r2SCAN gives L21 Ni2HfGa a L* of 74, a CIE 1976 a* coordinate of -2, a b* coordinate in CIELAB colour space of 12 and a chroma C* of 12.